HSE predicts that Fe on In's site in ZnInGaO4 (R3m) (ordered model, charge +2, 3 unpaired electrons) (remark: its small supercell probably lowers the symmetry) has a separation between the iron atom and each of its 4 nearest oxygen atoms of 1.92 Å, a radial force constant k<sub>r</sub> between Fe and each of its 4 nearest O neighbours of 3.3 eV/Å², a Fe–O distance (5th nearest O atom) of 1.93 Å, a bond-stretching force constant k between Fe and its 5th closest O atom of 2.6 eV/Å², a Fe–O distance (6th nearest O atom) of 1.95 Å and a bond-stretching force constant k between Fe and its 6th closest O atom of 2.6 eV/Å².